DFT results

formula	space group	case	theory	remark	result	expt.
PrIr3B2	P6/mmm	-	r2SCAN+rVV10	-	formation energy -0.68 eV/atom	-
LaMgRu	Cmce	-	r2SCAN	-	net magnetic moment 0.00 μB/atom	-
(102)-oriented Dy<sub>2</sub>AsS surface	No. 59	-	r2SCAN+rVV10	-	surface energy 0.90 J/m2	-
CaScPt<sub>2</sub>	No. 123	neutral vacant Sc site	r2SCAN	-	change of the net moment by a vacancy 0.00 μB	-
LiCd2GaS4	I-42m	-	DD-r2SCANH with spin-orbit coupling	-	calculated band gap 3.74 eV	-
(112)-oriented BaPdGa<sub>2</sub>Ge surface	No. 107	-	r2SCAN	on the Ge side of (112), O next to Ba and Ge, H to Ge	energy of H2O's fragments side by side in r2SCAN -0.68 eV	-
ErNiIr	Imma	(001) surface, another cut, no spin	r2SCAN	-	surface energy 1.92 J/m2	-
(112)-oriented Ca<sub>3</sub>Mg<sub>7</sub>Pt<sub>4</sub> surface	No. 12	-	r2SCAN	-	surface energy 0.90 J/m2	-
Na2Mo3Te3O16	C2	(001) surface	r2SCAN+rVV10	-	semilocal electron affinity 3.90 eV; semilocal ionisation energy 6.57 eV	-
CuNbO<sub>3</sub>	No. 5	-	an optimally tuned hybrid (PBE-based, with a spin-orbit correction)	-	calculated excess of the least direct gap over the band gap, by the optimally tuned hybrid 0.04 eV	-
YScO3	Pnma	-	HSE06	-	calculated band gap 6.37 eV	YScO3 (phase not stated): band gap = 5.8 eV (film, co-sputtered on Ge)
FePt<sub>3</sub>Be<sub>2</sub>	No. 123	double counting: fixed, kelvin: 600	r2SCAN+DMFT at 600 K with a fixed double counting	-	magnetic ions' share of the states at the poorer edge of the gap by DMFT, taken as 0 if there is no gap or a wide band sets it 0.00 %	-
wurtzite InSb	P63mc	-	HSE06	-	calculated least direct gap 0.36 eV; calculated band gap with spin-orbit coupling 0.10 eV	InSb (F-43m): band gap = 0.17 eV (298 K); InSb (zincblende, F-43m): band gap = 0.18 eV (298 K)
MgInF<sub>5</sub>	No. 15	-	a learned potential, on slabs that it relaxed and DFT didn't	-	mean surface energy of the equilibrium shape, from slabs that a learned potential relaxed and DFT didn't 0.60 J/m²; share of the equilibrium shape on its main form of face, from slabs that a learned potential relaxed and DFT didn't 46 %; flatness of the equilibrium shape, from slabs that a learned potential relaxed and DFT didn't 1.06; elongation of the equilibrium shape, from slabs that a learned potential relaxed and DFT didn't 1.619; sphericity of the equilibrium shape, from slabs that a learned potential relaxed and DFT didn't 0.88	-
Ba12La8Ti8Nb7SbO60	P3m1	-	r2SCAN	-	volume 13.4 Å³/atom	-
Bi<sub>2</sub>CuFeO<sub>6</sub>	No. 146	-	HSE06	-	formation energy -1.04 eV/atom	-
(310)-oriented orthorhombic bismuth metasilicate surface	No. 36	-	r2SCAN+rVV10	-	ionization energy 6.13 eV	-
rutile titania	No. 136	-	r2SCAN+rVV10	-	density 4.28 g/cm³; cohesive energy 6.91 eV/atom	density = 4.26 g/cm³ (rutile, white pigment), cohesive energy = 6.5805 eV per atom (rutile, 0 K)
(0001)-oriented Co<sub>2</sub>AlSn<sub>2</sub> surface	No. 164	-	the study of adsorption in HSE06+D4 (starting from r2SCAN's structures)	-	adsorption energy of H by HSE06+D4 -0.16 eV; adsorption energy of CO by HSE06+D4 -1.23 eV; adsorption energy of H less that of CO by HSE06+D4 1.07 eV	-
CaTa<sub>4</sub>O<sub>11</sub>	No. 182	Tc-for-Ta substitution	r2SCAN, against HSE06's band edges	-	defect's donor level, below the conduction-band bottom 2.74 eV; defect's acceptor level, above the valence-band top 2.65 eV; defect's deepest level, from the nearer band edge 2.46 eV	-
Ca<sub>3</sub>SeO<sub>6</sub>	No. 148	-	r2SCAN	-	elongation of the equilibrium shape 1.16; flatness of the equilibrium shape 1; share of the equilibrium shape on its main form of face 43 %; mean surface energy of the equilibrium shape 1.04 J/m²; formation energy of a 5 nm particle -2.248 eV per atom; sphericity of the equilibrium shape 0.94	-
Ba<sub>3</sub>GaN<sub>3</sub>	No. 176	-	HSE06	-	calculated least direct gap 1.28 eV; calculated band gap with spin-orbit coupling 1.17 eV	-
ZrTi2Ga5	P4/mbm	(100) surface	r2SCAN+rVV10	-	work function 4.66 eV	-
LaSbS<sub>3</sub>	No. 19	-	a fit to the RPA's screening (on r2SCAN's bands)	-	inverse range of the screening 1.28 Å⁻¹	-